Simulation summary

Within r2SCAN+U, AuCu24Dy4Na3O32 [Im-3] is found to have a shear modulus of 51 GPa and a Young's modulus of 139 GPa.
Within r2SCAN, Mo2GeC(10-11) surface [P63/mmc] is found to have a work function of 4.31 eV.
Within r2SCAN, Mn3FeCo4Sb2 [I4/mmm] is found to have a bulk modulus of 112 GPa.
Within r2SCAN, CuK4Cl5 [P21/m] is found to have a density of 2.23 g/cm³, an energy above competing phases of 29 meV/atom and a cohesive energy of 3.26 eV/atom.